Calculations on Ga1 Li1 Lu4 S8 (space group F-43m, cubic) with optB88-vdW yield a formation enthalpy of -2.0 eV per atom.

With r2SCAN, we obtain for Pb6 Se5 Te1 (space group P-6m2, hexagonal) a formation enthalpy of -0.5 eV per atom.

With LDA, we obtain for MgCuSnGeO6 (space group R3) (remark: doubtful: it includes the strain energy of another functional's geometry) a formation enthalpy of -1.8 eV per atom.

Calculations on Ba1 Ca1 Nb2 O6 (space group P4/mmm, tetragonal) with SevenNet-0 (machine-learned potential) yield a formation enthalpy of -2.7 eV per atom.